First-principles data

With DFT (PBEsol), we obtain for InGeTe2 in R-3m (+1% axial strain along [1-100] at fixed cross-section) a lowest optical phonon at the zone centre (negative if imaginary) of 57.84 cm⁻¹.